[r2SCAN+D3(BJ)] Rh2B (Pnma), (010) surface, 7.5 Å film: electronic DOS in a window of about ±0.2 eV centered on the Fermi energy = 0.975 states/eV per atom
[MS0] 1T-SiTe2 (P-3m1): electronic DOS in a window of about ±0.4 eV centered on the Fermi energy = 0.382 states/eV per atom